DFT results

Compound & Symmetry & Method & Result \\
\hline
Cd6Se3Te2S & Cm & GGA-PBEsol & average distance from Te to its 4 nearest neighbors 2.784 Å; average distance from S to its 4 nearest neighbors 2.536 Å \\
Cd$_{2}$Zn$_{8}$S$_{8}$TeSe & #6 & GGA-PBEsol & average distance from Te to its 4 nearest neighbors 2.552 Å; average distance from Se to its 4 nearest neighbors 2.425 Å \\
Ag4Ga4S6TeSe & P1 & GGA-PBE & average distance from Te to its 4 nearest neighbors 2.688 Å \\